Computed values

PBEsol ΔSCF on HSE06 geometries gives the mean line of the regular N atoms inside the GaN in a stack of Al₂SiO₅/GaN(0001) (remark: one small model of the interface) a core-level N 1s binding energy (from the valence band maximum of GaN, calibrated to one measured line) of 396.19 eV. DFT-PBEsol predicts that an isolated ruthenium adatom on the (110) surface of copper subjected to 1.5% tensile biaxial strain (remark: not checked against measurements; the adatom is metastable, as it's lower once it enters or rearranges the surface) has a hopping diffusion barrier in the easiest direction of 0.430 eV, a hopping diffusion barrier in the second easiest direction of 2.065 eV and a barrier for exchange with a surface atom of 0.361 eV. LAK on r2SCAN geometries predicts that an O atom (bonded to 1 In, 1 Ga and 2 Zn; 3.28 Å from the defect) at an O vacancy (charge +2; the missing O was bonded to 1 Ga and 2 Zn; nearest metals Zn at 2.1 Å, Zn at 3.1 Å, Zn at 3.3 Å, Zn at 3.4 Å and In at 3.4 Å) in underdense amorphous InGaZnO₄ of density 5.24 g/cm³ (remark: such values missed their lab check; a learned potential made the glass; includes a lasting rearrangement of the glass) has a quadrupole coupling C_Q of ¹⁷O of 1.25 MHz. PBEsol on HSE06 geometries predicts that a Si dangling bond (backed by three Si) (charge 0; spin moment 1 μB; 0.7 Å into the Si from the Si/SiO2 interface at the channel's lower face; nearest its centre are Si at 0.0 Å, Si at 2.3 Å and Si at 2.3 Å) in a stack of HfO2/SiO2 on Si(001) (remark: atoms' shifts narrowly missed their lab check; one small model of the interface) has an initial-state O 1s binding-energy shift caused by the defect (one atom 3.7 Å from the defect's centre) of -0.01 eV, an initial-state Si 2p binding-energy shift caused by the defect (mean over 2 atoms 3.7 Å from the defect's centre) of -0.05 eV, an initial-state Si 2p binding-energy shift caused by the defect (mean over 2 atoms 3.8 Å from the defect's centre) of -0.04 eV and an initial-state Si 2p binding-energy shift caused by the defect (mean over 2 atoms 4.0 Å from the defect's centre) of -0.03 eV. PBEsol ΔSCF on r2SCAN+rVV10 geometries gives a surface Mo atom (bonded to 10 Mo, and to W of the adsorbate; level with the adsorbate-free surface's top heavy atom; one of 2 alike) beside reacted WCl5 (split into ClW (on Mo) and 4 × Cl (on Mo)) on pristine molybdenum (110) substrate (coverage 0.89 per nm²) (remark: its lab check passed, but had no case like this; other products may be lower) a core-level Mo 3d5/2 binding energy (from the Fermi level, calibrated to one measured line) of 227.47 eV and a core-level Mo 3d5/2 binding-energy shift (relative to the substrate's own line) of -0.43 eV. r2SCAN+rVV10 predicts that HCl adsorbed on Ge(100)-(2×1), with one Cl on each dimer atom (coverage 0.78 per nm², intact) has a net Bader charge on the adsorbate of 0.00 e and a vacuum level shift on adsorption of 0.24 eV. PBE0-D3(BJ) gives gaseous WCl5(OMe2) a dipole moment of 5.70 D, a HOMO energy of -6.56 eV, a calculated HOMO-LUMO gap of 2.38 eV, a zero-point energy of 234.1 kJ/mol, a standard entropy at 298 K of 518 J/(mol K) and a harmonic wavenumber of the strongest infrared band of 360 cm-1. LAK on r2SCAN geometries predicts that an O atom (neighbours Ga at 1.85 Å (which has 4 O), Ga at 2.01 Å (5 O), In at 2.15 Å (6 O); 2.48 Å from the defect) at an O vacancy holding one H (charge 0; as H on metal; the missing O was bonded to 1 In and 2 Ga; nearest metals In at 1.8 Å, Ga at 1.9 Å, Ga at 2.4 Å, Zn at 2.8 Å and In at 3.0 Å) in amorphous phase of In-Ga-Zn-O with 2:3:1 cation stoichiometry (remark: not checked against measurements; a learned potential made the glass; this form is never the stable one in HSE06) has an isotropic ¹⁷O hyperfine coupling of -24.6 MHz, a principal ¹⁷O hyperfine value (smallest in size) of -17.2 MHz, a principal ¹⁷O hyperfine value (middle in size) of -17.8 MHz and a principal ¹⁷O hyperfine value (largest in size) of -38.7 MHz. DFT-r2SCAN predicts that hafnium dioxide (P2₁/c) (baddeleyite structure, axes a < b < c, β = 100°, in shear on (110) along [00-1], other stresses relaxed) has a shear modulus (at small strain) of 93 GPa. PBE0-D3(BJ)//ωB97X-D3(BJ) gives gaseous ZrCp(OH) (name: (cyclopentadienyl)(hydroxo)zirconium) (remark: not checked against measurements; a ground state's spin is unsure) an adiabatic electron affinity of 0.36 eV and an anion vertical detachment energy of 0.44 eV. ωB97X-D3(BJ) predicts that gaseous H2Se (name: hydrogen selenide) has a zero-point energy of 0.377 eV. HSE06 on r2SCAN geometries predicts that an O atom (bonded to 2 Ga and 1 Zn at 1.82 to 1.97 Å) in amorphous phase of In-Ga-Zn-O with 1:2:1 cation stoichiometry (defect-free, quenched sample 2) (remark: such values missed their lab check; a learned potential made the glass) has a quadrupole coupling C_Q of ¹⁷O of 4.85 MHz. harmonic transition-state theory on optB88-vdW//rev-vdW-DF2 predicts that the reaction N2O* → N2* + O* on Ru(0001) precovered with 7.9 CO per nm² (1.02 nm² cell) (remark: the same calculation in rev-vdW-DF2 missed its lab check on clean surfaces' barriers) has a log10 of the forward rate constant in s⁻¹ (200 °C) of 10.0, a log10 of the forward rate constant in s⁻¹ (300 °C) of 10.6, a log10 of the forward rate constant in s⁻¹ (400 °C) of 11.0, a log10 of the backward rate constant in s⁻¹ (300 °C, per site at unit coverages) of -13.1 and a log10 of the reaction probability per collision from the gas (300 °C, if the layer doesn't block it) of -0.1. RPBE//rev-vdW-DF2 gives TiF4 adsorbed on Al-terminated γ-TiAl(110) (remark: the same calculation in rev-vdW-DF2 missed its lab check) an adsorption energy (negative if bound) of -1.49 eV and a formation energy (against Ti(s), HF(g) and H2(g)) of -7.18 eV. r2SCAN on r2SCAN+rVV10 geometries predicts that reacted atomic S (turned into HOS (with OH from the slab, on Si)) on hydroxylated α-cristobalite SiO₂(101) (single silanols, 4.9 OH/nm²) (coverage 0.61 per nm²) (remark: other products may be lower) has a shift of the vacuum level by the adsorbate (relative to the adsorbate-free surface) of 0.10 eV. DFT-r2SCAN gives the Σ13 (31-40)[0001] symmetric tilt grain boundary in hcp Zr (remark: not checked against measurements; r2SCAN puts another bulk phase lower; may depend on the cell's size; the boundary is a wide layer) a work of separation to the crystal's plain, relaxed faces of 3.12 J/m². r2SCAN+rVV10 predicts that perovskite SrTiO3 with 3 La for Sr and 3 Al for Ti in 8 formula units (one quasi-random cell, stress-free) (remark: not checked against measurements) has an energy relative to 0.625 perovskite SrTiO3 + 0.375 perovskite LaAlO3 of 46.5 meV per formula unit. optB88-vdW//rev-vdW-DF2 gives the reaction SiO* → O* + Si* on Si-terminated MnP-type RhSi(011) (axes b < a < c) (remark: not checked against measurements) a reaction energy (each species adsorbed separately) of 1.24 eV. optB88-vdW//rev-vdW-DF2 predicts that cleavage of iodine from surface-bound SiClI₂, with SiClI and I both staying adsorbed, on Mo₃Si(110) terminated by silicon (remark: the same calculation in rev-vdW-DF2 missed its lab check) has an activation barrier from the adsorbed reactant of 0.20 eV. HSE06 ΔSCF on r2SCAN+rVV10 geometries predicts that a Cl atom (bonded to Si; one of 2 alike) of intact adsorbed SiHCl3 on silicon (100) surface (2×1) whose dimers each carry one hydrogen atom and one NH₂ group, with all the groups on the same side of the row (coverage 0.85 per nm²) (remark: its lab check passed, but had no case like this) has a core-level Cl 2p3/2 binding energy (from the vacuum level of the adsorbate-free surface, calibrated to one measured line) of 203.81 eV. transition-state theory on rev-vdW-DF2//r2SCAN+rVV10 (no better than guessing on published processes) predicts that the initial uptake of tricarbonyl(trimethylenemethane)ruthenium after the inhibitor benzotriazole (100 Pa; a full layer wherever it stays) on bare TiN(100) versus amorphous SiO₂ with 4.1 OH per nm² (precursor at 10 Pa) (remark: this method missed its lab check on sticking probabilities; first steps on ideal surfaces, not a film's selectivity; one patch of a glass that a learned potential made; the reference surface relaxed to a lower form; the slab has a lower form; this approach missed its lab check on selectivity; uptake on SiO2 is rough; uptake on TiN(100) is rough) has a log10 of the uptake rate on TiN(100) over that on SiO2 (150 °C) of -65.2, a log10 of the uptake rate on TiN(100) over that on SiO2 (250 °C) of -52.8 and a log10 of the uptake rate on TiN(100) over that on SiO2 (350 °C) of -44.5. B2GP-PLYP-D3(BJ)//ωB97X-D3(BJ) predicts that the gas-phase dissociative ionization e⁻ + NiCpH → NiCp + H⁺ + 2 e⁻ (remark: not checked against measurements) has a thermochemical threshold energy at 0 K of 15.76 eV. DFT-HSE06 predicts that La interstitial migration in gallium monoarsenide (path: the lowest for long-range travel, charge +3) (remark: the same calculation in r2SCAN missed its lab check) has a lowest principal value of the saddle's elastic dipole less the ground state's orientation average (positive if it expands the crystal) of -4.0 eV, a middle principal value of the saddle's elastic dipole less the ground state's orientation average (positive if it expands the crystal) of 5.2 eV and a highest principal value of the saddle's elastic dipole less the ground state's orientation average (positive if it expands the crystal) of 5.4 eV. r2SCAN + dilute-defect thermodynamics predicts that Ru on Si's site in Ru2Si (Pnma) (remark: not checked against measurements) has an effective formation energy at low temperature (stoichiometric crystal) of 1.04 eV. optB88-vdW//rev-vdW-DF2 gives Hf(NH₃)Cl₄* → Hf(HCl)(NH₂)Cl₃* on Hf/N-terminated HfN(100) (remark: this method puts whole depositions too far uphill; the program warned about an electronic state) a reaction energy (each species adsorbed separately) of 1.56 eV. DFT-HSE06 predicts that PtTe (R3̄m) (r2SCAN structure) (remark: without dispersion, so weakly bound layers or chains may lie too far apart) has a product ρλ of resistivity and mean free path (constant mean free path, along a) of 10.5 ×10⁻¹⁶ Ω m², a product ρλ of resistivity and mean free path (constant mean free path, along c) of 20.0 ×10⁻¹⁶ Ω m² and a product ρλ of resistivity and mean free path (constant mean free path, from the conductivity's mean over directions) of 12.4 ×10⁻¹⁶ Ω m². PBEsol (partly with r2SCAN force constants) + T-matrix and Boltzmann transport gives C at the O position in magnesium monoxide (charge -2, no free-carrier scattering) (remark: the same calculation in r2SCAN missed its lab check on dopants that give free carriers; the defect's scattering is probably a little low) a threshold defect concentration (lowering the lattice thermal conductivity at 300 K by 10%) of 5.2e+19 cm⁻³. r2SCAN+rVV10 gives one Ar atom on free-standing monolayer h-BN with a divacancy (at the transition state for passing through) (remark: bonds of the sheet break open; within the noise) a real wavenumber along the path with the sheet held still of 67 cm-1. DFT-r2SCAN predicts that Rh self-diffusion along the Σ5 (210)[001] symmetric tilt boundary in fcc Rh (remark: this method missed its lab check) has an activation energy including any defect formation (along [001]) of 1.97 eV, an activation energy including any defect formation (along [1-20]) of 2.33 eV and an activation energy in the easiest direction minus the bulk's of -1.74 eV. DFT-r2SCAN predicts that an O atom (bonded to 1 Ga and 3 Zn; 3.61 Å from the defect) at an O vacancy holding one H (charge -1; as H on metal; the missing O was bonded to 1 Ga and 2 Zn; nearest metals Ga at 1.5 Å, Zn at 1.7 Å, Zn at 1.8 Å, Zn at 2.7 Å and Ga at 3.3 Å) in amorphous phase of In-Ga-Zn-O with 1:3:6 cation stoichiometry (remark: such values missed their lab check; a learned potential made the glass; metals trap two of the electrons, and in HSE06 such forms are almost never as stable as charge +1; the sign means little, as η is near 1) has a quadrupole coupling C_Q of ¹⁷O of 1.30 MHz and a field-gradient asymmetry η of 0.95. HSE06 on r2SCAN+rVV10 geometries predicts that a 4-layer stack of InSe in AbbA BccB CaaC AccA stacking (sites lettered from the bottom, anions in capitals) (remark: not checked against measurements) has a calculated band gap of 1.51 eV. r2SCAN + a Boltzmann size-effect model gives Heusler Ni₂ZnGe (averaged over orientations, single crystal with fully diffuse surfaces) (remark: not checked against measurements; its bulk resistivity comes from a calculation that missed its lab check) a thin-film resistivity at 295 K (5 nm thick) of 22.2 μΩ cm, a thin-film resistivity at 295 K (10 nm thick) of 18.2 μΩ cm, a thin-film resistivity at 295 K (20 nm thick) of 16.2 μΩ cm and a thin-film resistivity at 295 K (50 nm thick) of 14.9 μΩ cm.